Computed values

Compound & Symmetry & Case & Theory & Remark & Result \\
\hline
sixth transition state in the aqueous cleavage of the Si-N bond of Si(OSiH3)2(NH2)-NHSiH3 (a cluster model of silicon oxynitride) by HF with H3PO4 & - & 3 further explicit waters, etchant at 1 mol/L, its parts already together, associative path; at this point: H transfer & ωB97M-V/SMD//B3LYP-D4 & - & Wiberg index of the scissile Si–N bond to the leaving group 0.45; partial charge on the central Si from IAO population analysis 1.81 e; partial charge on the leaving nitrogen from intrinsic atomic orbital analysis -0.92 e \\
cobalt monosilicide & P2$_{1}$3, No. 198 & isolated 3.07 nm thick (100) slab, 56 atomic layers, both faces Co/Si-terminated and cut 1.32 Å above the next Co/Si layer & RPBE on rescaled r2SCAN geometries & functionals differ widely on its moments & max. site magnetic moment 0.82 μ_B; algebraically smallest magnetic moment on any atom (largest moment defined as positive) -0.03 μ_B; sum of local magnetic moments per 56-atom cell 2.82 μ_B \\
threefold-coordinated Si atom bonded to two Si and one O, close to the HfO$_{2}$/Si(001) interface & - & 0.6 Å into the Si from interface 2, the lower (001) face of Si against HfO2, total charge 0, reaction: among the atoms of Si-F + H2O, a step that breaks Si-F, Hf-O, O-Hf, Hf-O and O-H and forms Si-O, O-Hf, O-H, Hf-F and Hf-O & r2SCAN + transition-state theory with a kT/h prefactor & one path at one site in one model; a more direct path may be much lower; an end point may not be fully relaxed; not checked against measurements & lg(k$_{f}$/s⁻¹), ZPE-corrected, at 125 °C -10.2; lg(k$_{f}$/s⁻¹), ZPE-corrected, at 400 °C -0.5 \\
non-crystalline Ga-Zn oxide of metal composition Ga:Zn = 1:5 & - & O atom (neighbours Ga at 1.88 Å (which has 4 O), Zn at 1.91 Å (4 O), Zn at 2.04 Å (5 O), Zn at 2.12 Å (5 O)), defect-free, quenched sample 3, 1 eV broadening, energy scale calibrated to ZnO's measured peak & r2SCAN with a full core hole & such values missed their lab check; a learned potential made the glass & O K-edge absorption onset at a cross section of 0.25 Mb 532.34 eV; center of mass of the O K-edge XAS spectrum between 528 and 548 eV 538.68 eV; photon energy hν of the single maximum in the O K-edge photoabsorption cross-section 535.4 eV \\
zirconium carbide & Fm$\bar{3}$m, No. 225 & V_C–F complex, F next to 6 Zr & r2SCAN meta-GGA & - & lowest of the three local vibrational mode energies of F (host atoms fixed) 32 meV; F LVM energy (middle of 3 modes, fixed host) 32 meV; highest F vibrational frequency ħω in the rigid-lattice approximation 32 meV \\
gaseous TeMe(OtBu) & - & name: (tert-butoxo)(methyl)tellurium & B2GP-PLYP-D3(BJ)//ωB97X-D3(BJ) & not checked against measurements & vertical ionization potential 7.71 eV; adiabatic ionization energy 7.38 eV; adiabatic electron affinity 0.52 eV; anion vertical detachment energy 1.54 eV \\
2H-aluminum nitride & - & Ge$_{Al}$–Hf$_{Al}$, charge +1, spin 1/2, about C1 symmetry, nucleus: Al with 4 N at 1.88 to 1.89 Å, 3.16 Å from the atom with the most spin & PBEsol on HSE06 geometries & this charge is never the stable one & ²⁷Al quadrupolar coupling constant 1.98 MHz; atomic spin population (Voronoi partitioning) 0.014 electrons \\
thermal-mode ALD Ru on Ru(10$\bar{1}$1) (precursor: Ru(Me-amd)2(CO)$_{2}$, co-reactant: H$_{2}$O) & - & doses: 10 Pa for 2 s then 100 Pa for 10 s, with 5 s purges, Me-amd: N,N'-dimethylacetamidinate & a mean-field microkinetic model on rev-vdW-DF2 (worse than guessing on published processes) & this model missed its lab check; the precursor already loosens a ligand as it lands; the model has no sink for the precursor's carbon, so any that stays limits growth; self-limited growth & net growth per cycle (GPC) of Ru at 300 °C 4.8 atoms/nm²; net growth per cycle (GPC) of Ru at 400 °C 5.5 atoms/nm² \\
additional iridium atom in the amorphous GeO$_{2}$ matrix & - & charge +1, Fermi level at mid-gap, mean over cells' lowest sites & PBEsol on r2SCAN geometries & not checked against measurements; a learned potential made the glass & solution energy referenced to bulk Ir 2.78 eV; dissolution energy with respect to a free Ir atom -5.60 eV \\
alpha-alumina & R$\bar{3}$c, No. 167 & F$_{O}$–V$_{O}$, net spin 0 μB at charge +3 and 1 μB at charge +2, in a metastable form at charge +2 & HISS & the pair isn't bound at some charges; such values missed their lab check & relaxation energy in charge state +3, from the equilibrium geometry of charge state +2 1.85 eV; electron–phonon coupling strength (Huang–Rhys factor) in charge state +3, from the geometry of charge state +2 31; effective mode energy in charge state +3, one-dimensional +3/+2 configuration coordinate 53 meV; relaxation energy in charge state +2, from the equilibrium geometry of charge state +3 1.77 eV; electron–phonon coupling strength (Huang–Rhys factor) in charge state +2, from the geometry of charge state +3 30; effective mode energy in charge state +2, one-dimensional +3/+2 configuration coordinate 52 meV \\
OH-terminated m-ZrO$_{2}$($\bar{1}$11) (4.5 bridging OH nm⁻²) & - & O atom (in C3H9NOZr; bonded to H and Zr, and to Zr of the surface) of the adsorbed product of the step (O)2Zr(NEtMe)2* + H2O → (O)2Zr(NEtMe)(OH)* + HNEtMe (earlier: Zr(NEtMe)4 binds at O-H and loses NEtMe as HNEtMe, then the grafted group loses NEtMe as HNEtMe to another O-H), coverage 0.75 per nm² & HSE06 ΔSCF on r2SCAN+rVV10 geometries & its lab check passed, but had no case like this; the product may have lower forms & binding energy E$_{b}$ of the oxygen 1s level with respect to the vacuum level of the surface without adsorbates (calibrated to one measured line) 535.94 eV; ΔBE(O 1s) vs. the substrate peak 1.31 eV \\
diamond-cubic germanium & - & S$_{Ge}$, in its lowest form at each charge & DD-r2SCAN & - & ΔV$_{rel}$ (q = +2, E$_{F}$ = E$_{V}$) 4.6 Å³; Ω$_{rel}$ for q = +2 with E$_{F}$ at the conduction-band minimum 20.1 Å³; dE_f/dε_∥ ((001) biaxial strain, tension positive, charge state +2, E$_{F}$ = E$_{VBM}$) -27 meV/%; linear coefficient of E$_{f}$(ε) for uniaxial stress in the [110] direction, ε > 0 in tension, charge state +2, ε$_{F}$ at the VBM -13 meV/% \\
gaseous YHEt2 & - & name: diethylhydridoyttrium & binary-encounter-Bethe (BEB) theory on Hartree-Fock orbitals with an ωB97M-V threshold & not checked against measurements & rate coefficient for ionization by electron impact (Maxwell–Boltzmann distribution, k_BT_e = 2 eV) 8.9e-16 m³/s; rate coefficient for ionization by electron impact (Maxwell–Boltzmann distribution, k_BT_e = 3 eV) 5.6e-15 m³/s; rate coefficient for ionization by electron impact (Maxwell–Boltzmann distribution, k_BT_e = 5 eV) 2.9e-14 m³/s \\
heterostructure of monolayer BN on polar monolayer CuBiP$_{2}$Se$_{6}$ & - & √7×√7 on 1×1 cells, rotated by 19°, the polar layer strained to fit, the polar layer's dipole away from BN, which lies on its side without the Cu & optB86b-vdW & not checked against measurements; sensitive to the choice of valence shells & binding energy per area between adjacent layers 18.57 meV/Å^2; interlayer spacing d (between the facing atomic planes) 3.440 angstrom \\
bond scission in AlH(CH$_{3}$)$_{2}$* yielding Al(CH$_{3}$)$_{2}$* + H* on Al-terminated RuAl(100) after adsorption of an additional 14.9 Al atoms nm⁻² & - & 1.07 nm² cell & RPBE//rev-vdW-DF2 & the barrier may be too high, as the path starts above the reactants' lowest state; the layer is metastable & activation barrier relative to the adsorbed reactant 0.56 eV; reverse activation barrier from the separately adsorbed products 0.46 eV; apparent activation energy relative to the gas-phase reactant -0.38 eV; ΔE$_{a}$,app (covered − clean), with gas-phase reference states -0.09 eV \\
reduced-density amorphous InGaZnO$_{4}$ (ρ = 4.75 g cm⁻³) & - & O atom (neighbours Zn at 1.94 Å (which has 4 O), Zn at 2.13 Å (4 O), In at 2.17 Å (4 O), In at 2.17 Å (5 O); 5.19 Å from the defect) at an O vacancy (charge +1; the missing O was bonded to 1 In, 1 Ga and 2 Zn; nearest metals Ga at 2.0 Å, In at 2.1 Å, Zn at 2.7 Å, Zn at 2.8 Å and In at 3.3 Å) & r2SCAN meta-GGA & a learned potential made the glass; this form is never the stable one in HSE06 & spin-up minus spin-down s-electron count in the atomic PAW sphere 0.008 electrons; atomic p spin population (PAW sphere) 0.052 electrons \\
the reaction Al(CH3)3* → Al(CH3)2* + CH3* on Al/Co-terminated CoAl(110) precovered with 6.6 Cl per nm² & - & 0.91 nm² cell & harmonic transition-state theory on RPBE//rev-vdW-DF2 & the saddle has no imaginary mode on a rigid slab; the layer rearranges into a higher form than its reference, and a lower one may exist; DFT didn't follow the whole path & log10 of the reverse rate constant in s⁻¹ at 300 °C, per site at unit coverages 1.4 \\
GaAlAs$_{2}$ in the P-4m2 structure with 6.25% Se occupancy of the As sublattice (1.4×10²¹ cm⁻³) & - & ordered alloy, periodic array of neutral dopants, at the undoped r2SCAN lattice, no spin-orbit coupling & LAK on r2SCAN geometries & the same calculation in HSE06 missed its lab check; the sampled k-points may miss some valleys & shift of the absorption edge to higher energy in the dopant-free host with the same number of extra electrons in jellium 0.366 eV; electron optical effective mass (undoped host, same electron concentration, jellium background) 0.386 mₑ; unscreened plasma frequency of the undoped host with the same number of electrons in a jellium background 2.21 eV \\
baddeleyite-type hafnium oxide & - & Ta$_{Hf}$–Y$_{Hf}$, charge -1, spin 1/2, about C1 symmetry, nucleus: Ta with 7 O at 2.00 to 2.24 Å, part of the defect and with the most spin & HSE06 hybrid DFT & transition-metal guests' couplings missed their lab check; much of the isotropic part may be the PAW potential's error; the PAW potential made test molecules' isotropic parts too large; the orbital term is left out, and may be large; the isotropic part lacks core polarization; in a test radical the isotropic part was over 25% off the all-electron value & isotropic hyperfine coupling constant of ¹⁸¹Ta -462 MHz \\
zircon-type hafnium silicate & - & P$_{Si}$–Ti$_{Hf}$, charge -1, spin 1, about Cs symmetry, nucleus: O with 1 Si at 1.60 Å, 1 Hf at 2.12 Å and 1 Ti at 2.13 Å, 2.13 Å from the atom with the most spin & HSE06 hybrid DFT & - & isotropic hyperfine interaction with the oxygen-17 nucleus 5.45 MHz; anisotropic ¹⁷O hyperfine coupling constant b (A∥ = a + 2b) -0.17 MHz; oxygen-17 quadrupole coupling constant (QCC) -2.91 MHz; asymmetry parameter η 0.64; atomic spin population (Voronoi partitioning) 0.042 electrons; site-projected net spin of s character (PAW sphere) -0.001 electrons \\
oxygen vacancy near the Al$_{2}$SiO$_{5}$/GaN(0001) interface & - & 3.3 Å into the amorphous Al2SiO5 from interface 2, the N face, (000-1), of GaN against Al2SiO5, at a site bonded to 1 Al + 1 Si & HSE06 hybrid DFT & one site in one model & integrated spin density in charge state 0 0.00 μ_B; smallest Si-Al spacing across the vacancy for defect charge 0 2.59 angstrom \\
titanium silicon carbide & P6$_{3}$/mmc, No. 194 & vacancy-mediated iridium diffusion, on Si's site, paired with a vacancy of Si & optB86b-vdW on r2SCAN geometries & the same calculation in r2SCAN missed its lab check & Q at fixed vacancy concentration 0.65 eV \\
quartz (silica) & P3$_{2}$21, No. 154 & Zr$_{Si}$–Li$_{i}$, charge 0, spin 1/2, about C2 symmetry, nucleus: Si with 4 O at 1.59 to 1.62 Å, 3.2 Å from the atom with the most spin, mean of 2 alike & r2SCAN on HSE06 geometries & the isotropic part lacks core polarization & isotropic ²⁹Si hyperfine parameter A$_{iso}$ -1.71 MHz; A$_{dip}$(²⁹Si) (A∥ = A$_{iso}$ + 2A_dip) -0.34 MHz \\
CuZn & Pm-3m & in shear on (112) along [-1-11], other stresses relaxed & RPBE & so low a stress is rough, and there may be a later peak; past the peak, where the crystal may have given way & shear force per unit deformed area at 5.2% shear strain 0.32 GPa \\